DFT results

## VCoSi in P63mc
HSE06 hybrid DFT results
computed band gap: 0.0 eV

## Au3Sn4, (100) film, about 8 Å thick (on the ordered crystal's own axes), with In for the outermost Sn
r2SCAN meta-GGA results
computed band gap: 0.0 eV

## LaNi2SnP, (100) thin film, about 11 Å thick (on the ordered crystal's own axes)
HSE06 hybrid DFT results
computed band gap: 0.0 eV

## Cr2Pd3Pt5 in Pm
HSE06 hybrid DFT results
remark: not the ground state; doubtful: the cell isn't fully relaxed
computed band gap: 0.0 eV

## FeRhNi2(100) surface in I4/mmm, 3.6 Å film
HSE06 hybrid DFT results
computed band gap: 0.0 eV

## VMo(110) surface in Pm-3m, 10.7 Å film
HSE06 hybrid DFT results
computed band gap: 0.0 eV

## La4GeSb in P2_1/m
HSE06 hybrid DFT results
computed band gap: 0.0 eV

## SrMgPdAg in R3m
HSE06 hybrid DFT results
computed band gap: 0.0 eV

## Ti4Ru in R-3m, (11-20) surface, 8.8 Å film
TM results
computed band gap: 0.0 eV

## Sc6ZnAl5(010) surface in Cmmm, 14.2 Å film
DFT (PBEsol) results
computed band gap: 0.0 eV

## NiSb2(001) surface in Pa-3, 9.3 Å film
r²SCAN+rVV10 results
computed band gap: 0.0 eV

## Hg3STe2(010) surface in Cmc2_1, 7.7 Å film
DFT (PBEsol) results
computed band gap: 0.7 eV

## In3GaAl2Te6 in Cm
HSE06+D3 results
computed band gap: 1.8 eV

## tetragonal antiperovskite Cr3NAs(100) surface, 10.5 Å film
DFT (PBEsol) results
remark: doubtful
computed band gap: 0.0 eV

## NbCrTe5(010) surface in P2_1/m, 7.6 Å film
HSE06 hybrid DFT results
computed band gap: 0.0 eV

## MoVPt2Se8 in P2
r2SCAN meta-GGA results
remark: doubtful: the cells may differ in a second way, such as a distortion that only some of them made, so their differences needn't come from the stated change
computed band gap: 0.0 eV